{"formula": "trigonal NbTiPtSe6", "sg": "P3m1", "xc": "r2SCAN+D3(BJ)", "volume [Å³/atom]": 22.0}